DFT results

Ta3O8 in Pmma by r2SCAN+SOC -> near-Fermi-level density of states (DOS, window half-width ≈ 0.4 eV) 0.411 states/eV per atom
HfMo3Se2Te6 in P3m1, uniaxial [0001] strain of -2.4% by HSE06 -> near-Fermi-level density of states (DOS, window half-width ≈ 0.4 eV) 0.117 states/eV per atom